With r2SCAN+U, we obtain for TlCrP2O7 [P21/c] a Curie Weiss temperature of -4.4 K.
Calculations on MnCs3S3 [Cmce] with r2SCAN yield a Curie Weiss temperature of -498 K.